| Compound | Symmetry | System | Method | Remark | Result |
|---|---|---|---|---|---|
| zinc-blende boron arsenide | - | silicon–silicon defect pair (Si(As)–Si(B)), charge 0, atom: As with 3 B at 2.06 Å and 1 Si at 2.28 Å, 2.3 Å from the defect | PBEsol ΔSCF on r²SCAN geometries | such values missed their lab check; one k-point can split like atoms by about 0.3 eV | As 3d BE shift vs. pristine crystal 0.11 eV |
| Ru2Al3 | I4/mmm | Al migration by the vacancy mechanism, self-diffusion, rich limits set by the pure elements or spontaneous vacancies, ignoring other compounds | optB86b-vdW on r²SCAN geometries | the same calculation in r2SCAN missed its lab check; an upper bound; diffusion in real samples may be far faster | activation energy of diffusion with equilibrium vacancies, Ru-rich 2.64 eV; activation energy of diffusion with equilibrium vacancies, Al-rich 3.75 eV |
| SiH3Cl adsorbed on a silicon-terminated Mo3Si(110) slab precovered with 17.7 fluorine atoms per nm² | - | A = 1.35 nm² | rev-vdW-DF2 | this method missed its lab check on clean surfaces; the surface itself rearranges | adsorbate binding energy (negative = attractive) -0.26 eV |
| H/Ge(111) (1 ML, on-top sites) | - | ordered monolayer of the alkene C14H28 (Ge-H* + R-CH=CH2 → Ge-CH2CH2R*, R = dodecyl) | r²SCAN+rVV10 on rev-vdW-DF2 geometries | this kind of calculation missed its lab check | preferred areal density based on per-molecule energy (3.61 versus 4.81) 4.81 molecules/nm² |
| amorphous In-Ga-Zn oxide (In:Ga:Zn = 2:1:3) | - | O atom (bonded to 3 In and 1 Zn at 1.94 to 2.29 Å), defect-free, quenched sample 6 | r2SCAN | such values missed their lab check; a learned potential made the glass | NQCC C_Q for ¹⁷O 3.44 MHz; asymmetry parameter of the nuclear quadrupole interaction 0.35 |
| wet-etch step in which HF in water breaks the Si-O bond of the SiO2 cluster model SiF3-OSiH3 | - | 1 M etchant, 2 more waters treated explicitly, associative channel | ωB97M-V/SMD//B3LYP-D4 | this method missed its lab check; the change with temperature is unreliable | largest free energy barrier at 80 °C measured from the reactants or any preceding minimum 53.4 kJ mol⁻¹; log10(k_Eyring/s⁻¹) per bond at 80 °C with 1 mol/L etchant 5.0 |
| α-quartz SiO2 | P3221 | C on Si's site next to interstitial H, net spin 0 μB at charge +1 and 1 μB at charge 0, in a metastable form at charge 0 | HSE06 + one-dimensional multiphonon theory | one charge is never the lowest (negative U); one vibration describes it poorly; depends on where the coupling is taken; such values missed their lab check badly, and real capture can be far faster | direct multiphonon hole capture cross-section at room temperature, charge state 0 9.1e-22 cm²; direct multiphonon hole capture cross-section at 150 K, charge state 0 7e-22 cm²; direct multiphonon hole capture cross-section at 450 K, charge state 0 2.4e-21 cm²; direct multiphonon hole capture coefficient at room temperature for the defect in charge state 0 5.2e-15 cm³/s; local Arrhenius activation energy of the cross-section for capturing a hole at charge 0, near 300 K 0.04 eV |
| SiC | F-43m | interstitial Na at the Si core of the Lomer edge dislocation, Burgers vector 1/2⟨110⟩, line along ⟨110⟩, glide plane (001), core structure: 5/7 ring, one defect per 12.3 Å of line | HSE06 on r²SCAN geometries | the same calculation in r2SCAN missed its lab check in Si; the crystal between the cell's cores is strongly sheared | defect–dislocation binding energy for q = +1, positive for attraction 4.98 eV |
| a-In–Ga–Zn–O with cation ratio In:Ga:Zn = 2:1:1 | - | O atom (of a hydroxyl; neighbours In at 2.10 Å (which has 5 O), In at 2.17 Å (5 O), In at 2.27 Å (6 O); H at 0.997 Å; 1.0 Å from the defect) at interstitial H (charge +1; as a hydroxyl; nearest metals In at 2.4 Å, In at 2.5 Å, Ga at 2.6 Å, In at 2.8 Å and In at 3.0 Å), spectrum broadened by 1 eV, photon energies calibrated using the experimental ZnO peak | LAK with a full core hole on r²SCAN geometries | such values missed their lab check; a learned potential made the glass | oxygen K-edge photoabsorption onset (defined by σ reaching 0.25 Mb) 533.77 eV; O K-edge XAS centroid (528–548 eV) 539.47 eV; position of the 1st of 2 absorption peaks at the O K edge 538.0 eV; photon energy of O K-edge absorption peak 2 of 2 539.5 eV |
| H-terminated Si0.5Ge0.5(100)-(2×1) with one H per dimer atom | - | etch step (*Si)2GeH2 → the surface without it + GeH2(g) (GeH2 leaving; once the site has reacted with 1 H2), at the Ge that starts bonded to H at 1.53, H at 1.54, Si at 2.39 and Si at 2.40 Å, whose 2.40 Å bond breaks, whose 2.39 Å bond breaks, 1.22 nm² cell | r²SCAN+rVV10 | this method missed its lab check on barriers; no saddle was found; one random arrangement of the alloy | kinetic barrier 4.40 eV |
| baddeleyite (zirconia) | - | carbon–scandium defect pair (C(O)–Sc(Zr)), charge +1, spin 1, on the O site with 3 Zr at a mean 2.09 Å, about C1 symmetry, nucleus: O with 1 C at 1.31 Å, 1 Sc at 2.18 Å and 2 Zr at 2.22 to 2.86 Å, 1.31 Å from the atom with the most spin | DD-PBE0 on HSE06 geometries | - | ¹⁷O isotropic hyperfine coupling constant -11.4 MHz; ¹⁷O dipolar hyperfine coupling T (A∥ = a_iso + 2T) 11.5 MHz; quadrupolar coupling constant χ of oxygen-17 -5.50 MHz; atomic spin population (Voronoi partitioning) 0.273 electrons |
| ordered Hf0.5Zr0.5O2 | Pc, #7 | aluminum–yttrium defect pair (Al(Zr)–Y(Zr)), polar orthorhombic phase, alternating Hf/Zr (001) layers, charge state 0 | r2SCAN | such values missed their lab check | initial-state chemical shift of the oxygen 1s binding energy for one atom 4.3 Å from the centre of the defect, referenced to the perfect lattice -0.56 eV |
| monoclinic HfO2 | P21/c | Y on Hf's site next to interstitial H, net spin 1 μB at charge -1 and 0 μB at charge -2, in a metastable form at charge -2 | DD-r²SCAN + one-dimensional multiphonon theory with HSE06 coupling | one charge is never the lowest (negative U); a lower electronic state was found; the pair isn't bound at some charges; such values missed their lab check badly, and real capture can be far faster | σn (direct multiphonon, 300 K, q = -1) 6e-17 cm² |
| MgZn7Se8 | F-43m | Al on Zn's site, an ordered alloy, on the 24g site with 4 Se neighbours at a mean 2.46 Å | HSE06 + a hydrogenic model with r²SCAN's band mass | the host's gap may be too narrow; this method missed its lab check | E(+1/0) - E_VBM 2.47 eV; E_CBM - E(+1/0) 0.02 eV |
| bare (0001) surface of α-Al2O3 | - | S atom (bonded to 3 F, and to O of the surface) of intact adsorbed SF4, adsorbed at a surface density of 0.73 × 10¹⁴ per cm² | r²SCAN+rVV10 | partly dissociated, with a bond stretched by over 18%; at best metastable, as a reacted form is lower | d_min(S–F) 1.54 Å; longest S–F bond 1.80 Å; adsorbate–substrate bond distance d(S–O) 2.04 Å; height above the topmost non-hydrogen atom of the adsorbate-free surface 1.9 Å |
| polar orthorhombic (Pca21) Hf0.5Zr0.5O2 with Mg on 6.25% of the cation sites and compensating vacancies on 3.12% of the O sites | - | (001) film at -2% biaxial strain, one quasi-random Hf15Zr15Mg2O62 cell, uniform polarization reversal through the tetragonal structure | r²SCAN+rVV10 | not checked against measurements | polarisation switching barrier 31.4 meV per formula unit; energy difference between the reversed and initial states at fixed dopant positions 11.5 meV per formula unit; half of the polarisation reversal 2P_s along the c-axis 49.3 μC cm⁻² |
| porous organosilicate glass (SiCOH) with two methyl groups to three Si (modelled as Si27C18O45H54) | - | reaction Si-CH3 + HBr → Si-Br + CH4 of one molecule with one Si-CH3 bond, at one 1.84 Å bond picked for a low transition state, with the attacked Si bonded to 3 O and 1 C, and the leaving C to 3 H and 1 Si at angles of 111°, 111° and 111° to the bond | r²SCAN on r²SCAN+rVV10 geometries | barely checked against measurements; the glass is a bond-switching model; probably about 0.2 eV too low, to judge by coupled cluster on molecules | transition-state energy relative to the gas-phase molecule and pristine glass 1.49 eV; reaction barrier measured from the molecule's most stable state beside the bond 1.71 eV |
| surface reaction HCOOH(ads) → HCOO(ads) + H(ads) on Cp-covered Rh(111) (1.3 Cp nm⁻²) | - | A = 1.57 nm² | harmonic transition-state theory on RPBE//rev-vdW-DF2 | - | log10 k_fwd (s⁻¹) at 200 °C 9.8; log10 k_fwd (s⁻¹) at 300 °C 10.4; log10 k_fwd (s⁻¹) at 400 °C 10.7; base-10 logarithm of the per-site reverse rate constant in s⁻¹ at 300 °C and unit coverages 6.1 |
| borophosphosilicate glass (Si28B6P4O75, B:P:Si = 3:2:14) | - | reaction B-O + HBr → B-Br + H-O of one molecule with one B-O bond, at one 1.37 Å bond chosen for a low-energy saddle point, where the B under attack has 3 O neighbours and the leaving O has 1 B and 1 Si, its other bond lying at 118° to this one | r²SCAN on r²SCAN+rVV10 geometries | not checked against measurements; the glass is a bond-switching model | energy of the molecular precursor state relative to the gas-phase molecule plus the empty glass -0.11 eV |
| cubic Sc2O3 | Ia-3 | Al on Sc's site, on the Sc site with 6 O neighbours at a mean 2.12 Å, net spin 0 μB at charge 0 and 1 μB at charge -1 | HISS | from an extrapolated curve; such values missed their lab check | relaxation energy in charge state -1, from the equilibrium geometry of charge state 0 1.33 eV; Huang-Rhys parameter for charge state -1, from the relaxed geometry of charge state 0 27 |
| Zn_n (n = 5) on O-precovered W(110) (½ ML O in threefold hollows, 2×1 periodicity) | - | energetically preferred 3D or upright adsorption geometry | r²SCAN+rVV10 | - | minimum Zn-Zn interatomic distance in the cluster 2.41 Å; shortest interatomic distance to O in the surface 2.12 Å; total Bader charge of the cluster 0.81 e; ms of the cluster (Hirshfeld, net) 0.0 μB; adhesion energy relative to the free cluster frozen in its supported geometry (positive = bound) 5.88 eV |
| amorphous ternary oxide containing gallium and zinc in a mole ratio of 2 to 1 | - | 24 Zn atoms, quenched, defect-free, sample ID 8 | r2SCAN | not checked against measurements; a learned potential made the glass | rms deviation of per-atom initial-state Zn 1s shifts from their mean 0.38 eV; most negative Zn 1s core-level binding-energy shift from the average (initial-state approximation) -0.59 eV; largest upward shift of the Zn 1s core-level binding energy from its site-averaged value (initial-state model) 0.78 eV |
| Mn at the Σ9 symmetric tilt GB in bcc Mo with boundary plane (221) and tilt axis [1-10] | - | substituted for Mo, areal solute concentration 3.36 atoms/nm² | PBEsol + Landauer transport | the same calculation in r2SCAN missed its lab check on pure metals' clean boundaries; the functionals differ widely on the added resistance; what a magnetic solute adds depends strongly on the functional; the functionals differ on the solute's moment; may not be converged; its magnetic state is unsure | spin-up specific resistance 1.51 fΩ m²; specific resistance, ↓ spin channel only 1.51 fΩ m² |
| non-crystalline Ga2O3 | - | Ga atom (neighbours O at 1.87, 1.93, 1.93, 1.95 and 1.97 Å; nearest metal Ga at 2.86 Å), quenched, defect-free, sample ID 8 | r2SCAN | not checked against measurements; a learned potential made the glass | Ga 1s binding energy shift in the initial-state approximation, relative to the Ga mean in the pristine film -0.11 eV |